Calculated properties

According to GW (G₀W₀@LDA), tetragonal ordered Sn$_{0.5}$Si$_{0.5}$C in P-4m2 has a theoretical band-gap energy of 1.88 eV.
At the MACE-MPA-0 (machine-learned potential) level, ErH2K in P-3m1, No. 164 shows a formation energy per atom of -0.20 eV per atom.